First-principles data

HSE06 on r2SCAN geometries run on bulk SnO2 (P42/mnm) in which Bi substitutes for 6.25 mol% of the Sn (dopant density 1.7×10²¹ cm⁻³), periodic array of neutral dopants, at the undoped r2SCAN lattice, no spin-orbit coupling (remark: not checked against measurements) finished: theoretical mean energy of the majority-spin impurity band in the gap (above the valence band edge) = 1.86 eV, theoretical bottom of the majority-spin impurity band in the gap (above the valence band edge) = 1.36 eV, theoretical top of the majority-spin impurity band in the gap (above the valence band edge) = 1.96 eV, filling of the majority-spin impurity band in the gap = 100 %, share on Bi of the majority-spin impurity band in the gap = 33 %, share on Bi's neighbors of the majority-spin impurity band in the gap = 48 %
LAK on r2SCAN+rVV10 geometries run on Cl-substituted 2H-WS2 (P63/mmc, 1.56% of S replaced, N_Cl = 5.7×10²⁰ cm⁻³), bulk layered crystal, periodic array of neutral dopants, at the undoped r2SCAN+rVV10 lattice, no spin-orbit coupling (remark: not checked against measurements; its carriers are neither clearly free nor bound) finished: theoretical mean energy of the majority-spin impurity band in the gap (above the valence band edge) = 1.15 eV, theoretical bottom of the majority-spin impurity band in the gap (above the valence band edge) = 0.99 eV, theoretical top of the majority-spin impurity band in the gap (above the valence band edge) = 1.27 eV, filling of the majority-spin impurity band in the gap = 60 %, share on Cl of the majority-spin impurity band in the gap = 7 %, share on Cl's neighbors of the majority-spin impurity band in the gap = 53 %
LAK on r2SCAN geometries run on β-Ga2O3 (C2/m) with Nb on 8.33% of the Ga sites (3.2×10²¹ cm⁻³), periodic array of neutral dopants, site beside 6 O, at the undoped r2SCAN lattice, site symmetry m, no spin-orbit coupling (remark: not checked against measurements; dopant states pin the Fermi level, so the carrier count is an estimate) finished: theoretical mean energy of the majority-spin impurity band in the gap (above the valence band edge) = 3.46 eV, theoretical bottom of the majority-spin impurity band in the gap (above the valence band edge) = 3.29 eV, theoretical top of the majority-spin impurity band in the gap (above the valence band edge) = 3.56 eV, filling of the majority-spin impurity band in the gap = 100 %, share on Nb of the majority-spin impurity band in the gap = 82 %, share on Nb's neighbors of the majority-spin impurity band in the gap = 9 %
LAK on r2SCAN geometries run on hexagonal GaN (P63mc) in which Si substitutes for 2.08% of the N (dopant concentration 9.2×10²⁰ cm⁻³), periodic array of neutral dopants, at the undoped r2SCAN lattice, no spin-orbit coupling (remark: not checked against measurements; the valence band edge is ill-defined) finished: theoretical mean energy of the majority-spin impurity band in the gap (above the valence band edge) = 0.58 eV, theoretical bottom of the majority-spin impurity band in the gap (above the valence band edge) = 0.46 eV, theoretical top of the majority-spin impurity band in the gap (above the valence band edge) = 0.64 eV, filling of the majority-spin impurity band in the gap = 100 %, share on Si of the majority-spin impurity band in the gap = 22 %, share on Si's neighbors of the majority-spin impurity band in the gap = 25 %
r2SCAN meta-GGA run on heavily indium-doped 3C-SiC (F-43m) with 0.926% silicon-site substitution (4.5×10²⁰ cm⁻³), periodic array of neutral dopants, at the undoped r2SCAN lattice, no spin-orbit coupling (remark: not checked against measurements; its carriers are neither clearly free nor bound; the valence band edge is ill-defined) finished: theoretical mean energy of the majority-spin impurity band in the gap (above the valence band edge) = 0.06 eV, theoretical bottom of the majority-spin impurity band in the gap (above the valence band edge) = 0.03 eV, theoretical top of the majority-spin impurity band in the gap (above the valence band edge) = 0.11 eV, filling of the majority-spin impurity band in the gap = 73 %, share on In of the majority-spin impurity band in the gap = 8 %, share on In's neighbors of the majority-spin impurity band in the gap = 20 %
TASK on r2SCAN geometries run on W-substituted SnO2 (P42/mnm, 3.12% of the Sn sublattice, dopant concentration 8.6×10²⁰ cm⁻³), periodic array of neutral dopants, at the undoped r2SCAN lattice, no spin-orbit coupling (remark: not checked against measurements; dopant states pin the Fermi level, so the carrier count is an estimate) finished: theoretical mean energy of the majority-spin impurity band in the gap (above the valence band edge) = 1.94 eV, theoretical bottom of the majority-spin impurity band in the gap (above the valence band edge) = 1.93 eV, theoretical top of the majority-spin impurity band in the gap (above the valence band edge) = 1.95 eV, filling of the majority-spin impurity band in the gap = 100 %, share on W of the majority-spin impurity band in the gap = 71 %, share on W's neighbors of the majority-spin impurity band in the gap = 9 %
r2SCAN meta-GGA run on SnO2 (P42/mnm) with Mo on 4.17% of the Sn sites (1.1×10²¹ cm⁻³), periodic array of neutral dopants, at the undoped r2SCAN lattice, no spin-orbit coupling (remark: not checked against measurements; dopant states pin the Fermi level, so the carrier count is an estimate) finished: theoretical mean energy of the majority-spin impurity band in the gap (above the valence band edge) = 1.27 eV, theoretical bottom of the majority-spin impurity band in the gap (above the valence band edge) = 1.26 eV, theoretical top of the majority-spin impurity band in the gap (above the valence band edge) = 1.27 eV, filling of the majority-spin impurity band in the gap = 100 %, share on Mo of the majority-spin impurity band in the gap = 76 %, share on Mo's neighbors of the majority-spin impurity band in the gap = 8 %
LAK on r2SCAN geometries run on 3C-SiC (space group F-43m) doped with 1.5×10²¹ cm⁻³ N occupying 3.12% of the Si sites, periodic array of neutral dopants, at the undoped r2SCAN lattice, site symmetry 3m, no spin-orbit coupling (remark: not checked against measurements; the valence band edge is ill-defined) finished: theoretical mean energy of the majority-spin impurity band in the gap (above the valence band edge) = 1.12 eV, theoretical bottom of the majority-spin impurity band in the gap (above the valence band edge) = 0.88 eV, theoretical top of the majority-spin impurity band in the gap (above the valence band edge) = 1.25 eV, filling of the majority-spin impurity band in the gap = 100 %, share on N of the majority-spin impurity band in the gap = 36 %, share on N's neighbors of the majority-spin impurity band in the gap = 33 %